Calculated properties

Within r2SCAN meta-GGA, Sc6Pd5Pt (space group Immm) is found to have an interband imaginary permittivity ε″ at 3 eV of 3.9 and an interband imaginary permittivity ε″ at 5 eV of 15. Within r2SCAN meta-GGA, Ca2Pt3InGe4 (space group P-4m2) is found to have an interband imaginary permittivity ε″ at 3 eV of 11 and an interband imaginary permittivity ε″ at 5 eV of 7.0. Within r2SCAN meta-GGA, Ta4MnCo (space group I422) is found to have an interband imaginary permittivity ε″ at 0.5 eV of 84, an interband imaginary permittivity ε″ at 0.75 eV of 71, an interband imaginary permittivity ε″ at 1 eV of 51, an interband imaginary permittivity ε″ at 1.25 eV of 42, an interband imaginary permittivity ε″ at 1.5 eV of 36 and an interband imaginary permittivity ε″ at 2 eV of 27. Within r2SCAN meta-GGA, BaAu8Bi3 (space group P3m1) is found to have an interband imaginary permittivity ε″ at 3 eV of 13 and an interband imaginary permittivity ε″ at 5 eV of 6.3. Within r2SCAN meta-GGA, Ru5Rh4 (space group I4/mmm) is found to have an interband imaginary permittivity ε″ at 0.5 eV of 287, an interband imaginary permittivity ε″ at 0.75 eV of 129, an interband imaginary permittivity ε″ at 1 eV of 81, an interband imaginary permittivity ε″ at 1.25 eV of 65, an interband imaginary permittivity ε″ at 1.5 eV of 56 and an interband imaginary permittivity ε″ at 2 eV of 40. Within r2SCAN meta-GGA, MgRuGa (space group I4mm) is found to have an interband imaginary permittivity ε″ at 0.5 eV of 12, an interband imaginary permittivity ε″ at 0.75 eV of 11, an interband imaginary permittivity ε″ at 1 eV of 15, an interband imaginary permittivity ε″ at 1.25 eV of 22, an interband imaginary permittivity ε″ at 1.5 eV of 24 and an interband imaginary permittivity ε″ at 2 eV of 13. Hf3TiC2Se2 (space group P3m1) was studied in r2SCAN meta-GGA, where its interband imaginary permittivity ε″ at 3 eV equals 8.0 and its interband imaginary permittivity ε″ at 5 eV equals 11. Within r2SCAN meta-GGA, LaCo2GeP (space group I4mm) is found to have an interband imaginary permittivity ε″ at 0.5 eV of 39, an interband imaginary permittivity ε″ at 0.75 eV of 29, an interband imaginary permittivity ε″ at 1 eV of 16, an interband imaginary permittivity ε″ at 1.25 eV of 15, an interband imaginary permittivity ε″ at 1.5 eV of 16 and an interband imaginary permittivity ε″ at 2 eV of 13. Within r2SCAN meta-GGA, BaMg3Ag2 (space group C2/m) is found to have an interband imaginary permittivity ε″ at 3 eV of 4.6 and an interband imaginary permittivity ε″ at 5 eV of 2.1. Within r2SCAN meta-GGA, Sc11Ni4Al9 (space group Cmmm) is found to have an interband imaginary permittivity ε″ at 0.5 eV of 53, an interband imaginary permittivity ε″ at 0.75 eV of 38, an interband imaginary permittivity ε″ at 1 eV of 33, an interband imaginary permittivity ε″ at 1.25 eV of 29, an interband imaginary permittivity ε″ at 1.5 eV of 27 and an interband imaginary permittivity ε″ at 2 eV of 21. MnIrBr6 (space group P-31m) was studied in r²SCAN+U+rVV10, where its interband imaginary permittivity ε″ at 0.5 eV equals 5.7, its interband imaginary permittivity ε″ at 0.75 eV equals 4.4, its interband imaginary permittivity ε″ at 1 eV equals 1.5, its interband imaginary permittivity ε″ at 1.25 eV equals 0.89, its interband imaginary permittivity ε″ at 1.5 eV equals 1.3 and its interband imaginary permittivity ε″ at 2 eV equals 0.41. Within r2SCAN meta-GGA, Ta10W (space group C2/m) is found to have an interband imaginary permittivity ε″ at 0.5 eV of 58, an interband imaginary permittivity ε″ at 0.75 eV of 19, an interband imaginary permittivity ε″ at 1 eV of 9.9, an interband imaginary permittivity ε″ at 1.25 eV of 8.1, an interband imaginary permittivity ε″ at 1.5 eV of 7.6 and an interband imaginary permittivity ε″ at 2 eV of 8.3.